Calculated properties

Compound	Space group	Case	Functional	Result
rhombohedral HfSiC$_2$	R3m, no. 160	(0001) biaxial strain, ε$_∥$ = +3%, ε$_⊥$ = 0	PBEsol	average in-plane normal stress (+ tensile, − compressive) 10.49 GPa
tetragonal ordered Cs$_{0.5}$Rb$_{0.5}$I	P4/mmm, no. 123	-	PBEsol	average electron effective mass 0.31 m_e